DFT results

When In5As4Sb [I-4] (shear strain of +3.6% between the [001] and [110] directions) is calculated with r2SCAN, the mean NN distance is 2.657 angstrom, the shortest center-to-vertex distance in the Sb coordination polyhedron is 2.794 angstrom and the first-shell Sb bond distance (max.) is 2.826 angstrom.

We ran r2SCAN on In2AlAs3 [Imm2] (cell parameters taken from In2AlP3) and found that its mean NN distance is 2.434 angstrom and its avg. NN distance at the As site (4 neighbors) is 2.495 angstrom.